DFT results

v2-sregTM run on Nb2Cu, (001)-oriented film, ≈9 Å thick, Nb → V substitution at the outermost Nb sites finished: E_vac − EF = 3.6 eV
DFT-HSE06 run on IrCo2NiGa4 (R-3m), (11-20) surface plane, t_film = 6.2 Å (remark: doubtful) finished: E_vac − EF = 4.7 eV
r2SCAN+SOC run on MgPtCuIn (F-43m), (110) surface plane, t_film = 6.7 Å finished: E_vac − EF = 4.3 eV
HISS run on AgSn5Sb4 (I4/mmm), (100) surface plane, t_film = 12.0 Å (remark: doubtful) finished: E_vac − EF = 4.7 eV
optB88-vdW run on Ti2NbRh3 (P4/mmm), (110) surface plane, t_film = 8.2 Å finished: E_vac − EF = 4.4 eV
rVV10 run on TaSn2S4Se2 (C2/m), two-dimensional structure, 1-layer finished: E_vac − EF = 5.6 eV
DFT-r2SCAN run on LaRh4In6 (I-42m), (100) surface, 10.3 Å film finished: E_vac − EF = 4.1 eV
DFT-HSE06 run on MnFePtNi3 (P4mm), (110) surface plane, t_film = 7.4 Å finished: E_vac − EF = 4.4 eV
DFT-PBEsol run on CoAl3 (P4_2/mnm), (100) surface plane, t_film = 9.3 Å finished: E_vac − EF = 4.3 eV
rev-vdW-DF2 run on WRhPtNi (I-4m2), (100) surface, 5.7 Å film finished: E_vac − EF = 5.2 eV
DFT-HSE06 run on Sc2In3 (P4/m), (110) surface plane, t_film = 10.0 Å finished: E_vac − EF = 3.4 eV
SOGGA run on YFe2GeP (I4mm), (100) surface, 3.9 Å film finished: E_vac − EF = 4.1 eV
PBEsol+SOC run on MgTaRh2 (P4/mmm), (110) surface plane, t_film = 8.6 Å finished: E_vac − EF = 4.5 eV
DFT-r2SCAN run on Co2NiAgAl4 (Cmmm), (100) surface, 15.1 Å film finished: E_vac − EF = 4.0 eV
DFT-PBEsol run on ScGe (I4_1/amd), (101) surface plane, t_film = 7.6 Å finished: E_vac − EF = 2.9 eV
rMS-RPBEl run on InAuAs2 (C2/m), (010) surface, 7.4 Å film finished: E_vac − EF = 4.4 eV
HISS run on Au2Sn3 (R-3c), (10-10) surface, 8.4 Å film finished: E_vac − EF = 4.3 eV
rev-vdW-DF2 run on SrMgAu5 (I-4m2), (100) surface plane, t_film = 3.6 Å finished: E_vac − EF = 5.1 eV
SOGGA run on PtNiCu6 (C2/m), (010) surface plane, t_film = 9.1 Å finished: E_vac − EF = 4.9 eV
r2SCAN+SOC run on Mo2ReSe6 (Cm), two-dimensional structure, 1-layer finished: E_vac − EF = 4.1 eV
DFT-PBEsol run on Mn2Rh3Sb (P-3m1), (10-10) surface plane, t_film = 3.8 Å finished: E_vac − EF = 4.4 eV
DFT-HSE06 run on La2AuCu, (110)-oriented film, ca. 8 Å thick, in the ordered crystal's own setting, outermost Au sites occupied by Pt (remark: doubtful: this k-mesh is coarse for a metal) finished: E_vac − EF = 2.9 eV
DFT-HSE06 run on IrRhZnAl (F-43m), (110) surface plane, t_film = 10.5 Å finished: E_vac − EF = 4.8 eV
HSE03 run on Y2Pt6P (R-3m), (0001) surface plane, t_film = 5.7 Å finished: E_vac − EF = 4.9 eV
DFT-PBEsol run on Ir2AuZn3 (P4/mmm), (110) surface plane, t_film = 6.5 Å finished: E_vac − EF = 5.0 eV
rMS-RPBEl run on VSiTe (P4/nmm), two-dimensional structure, 3-layer slab finished: E_vac − EF = 4.4 eV
r2SCAN+rVV10 run on TaCoCuAl (F-43m), (110) surface plane, t_film = 4.2 Å finished: E_vac − EF = 4.7 eV
DFT-PBEsol run on Fe2Rh6B (Fm-3m), (111) surface plane, t_film = 13.4 Å finished: E_vac − EF = 5.2 eV
DFT-PBEsol run on W6Ag (C2/m), (100) surface plane, t_film = 9.4 Å finished: E_vac − EF = 4.1 eV
optB88-vdW run on Au3In2Bi2 (C2/m), (110) surface, 4.1 Å film (remark: doubtful: the cells may differ in a second way, such as a distortion that only some of them made, so their differences needn't come from the stated change) finished: E_vac − EF = 4.3 eV
DFT-r2SCAN run on MgLa2Y (I-4m2), (100) surface plane, t_film = 4.9 Å finished: E_vac − EF = 2.7 eV
DFT (LDA) run on In2AlN3 (P-3m1), (11-20) surface plane, t_film = 9.4 Å finished: E_vac − EF = 4.9 eV